DFT results

## Rb2CdF2Cl2 in I4/mmm
GGA-PBEsol results
stiffness matrix element C13: 11.04 GPa
stiffness matrix element C33: 39.92 GPa
stiffness matrix element C44: 6.12 GPa
VRH Poisson's ratio: 0.301
polycrystalline longitudinal elastic wave velocity vl: 3.307 km/s
transverse acoustic velocity vT in polycrystalline form: 1.765 km/s

## La7In in Fm-3m, +1.5% uniaxial strain along [110]
HSE06 hybrid DFT results
average volume per atom: 35.4 Å³/atom